1. CoFe₃ (Pmma), (100) facet, 5.9 Å film: DFT (PBEsol) DOS within ~0.2 eV of EF 0.906 states/eV per atom, spin polarisation of the electronic states near the Fermi level -48.28 %, largest single-site spin moment (m_max) 2.715 μ_B
2. PdPtGe₂ (Pmn2₁), (010) facet, 5.8 Å film: DFT (PBE) DOS within ~0.2 eV of EF 0.575 states/eV per atom
3. CdPtHf₄ (C2/m): DFT (PBEsol) DOS within ~0.2 eV of EF 0.609 states/eV per atom
4. SnCoAg₂ (F4̄3m), (110) facet, 6.7 Å film: DFT (PBEsol) DOS within ~0.2 eV of EF 0.982 states/eV per atom, spin polarisation of the electronic states near the Fermi level -58.10 %, largest single-site spin moment (m_max) 1.123 μ_B